Simulation summary

## CaGaSn₂ in P4/mmm
r²SCAN results
average partial charge on calcium by Bader partitioning: 1.32 e
average partial charge on gallium by Bader partitioning: -0.35 e
average partial charge on tin by Bader partitioning: -0.49 e